{"compound": "lithium and silicon co-doped AlN, rocksalt phase, at 12.5% and 25% of the cation sites, respectively", "system": "zero external stress, random alloy modelled by one Al30Si12Li6N48 SQS", "method": "r2SCAN+rVV10", "effective CN of N": 5.6, "average bond distance of N to its bonded neighbors [Å]": 1.981}
{"compound": "layered hexagonal (held flat) AlN with Mg on 25% of the cation sites and Hf on 25% of the cation sites, with the dopants filling whole columns along c", "system": "stress-free, Al24Mg12Hf12N48 cell", "method": "r2SCAN+rVV10", "effective CN of N": 4.4, "average bond distance of N to its bonded neighbors [Å]": 2.025}
{"compound": "calcium and hafnium co-doped GaN, hexagonal BN-like polymorph with planarity enforced, 16.7% and 16.7% of cation sites respectively", "system": "-2% biaxial strain relative to the wurtzite phase's (0001) plane, one Ga32Ca8Hf8N48 SQS cell", "method": "r2SCAN+rVV10", "effective CN of N": 3.0, "average bond distance of N to its bonded neighbors [Å]": 1.907}
{"compound": "zinc blende GaN co-doped with 8.33% Li and 16.7% Zr on the cation sites", "system": "zero external stress, random alloy modelled by one Ga36Zr8Li4N48 SQS", "method": "r2SCAN+rVV10", "effective CN of N": 3.9, "average bond distance of N to its bonded neighbors [Å]": 1.976}
{"compound": "zinc blende AlN co-doped with 12.5% Ga and 12.5% Gd on the cation sites", "system": "zero external stress, random alloy modelled by one Al36Ga6Gd6N48 SQS", "method": "r2SCAN+rVV10", "effective CN of N": 3.7, "average bond distance of N to its bonded neighbors [Å]": 1.923}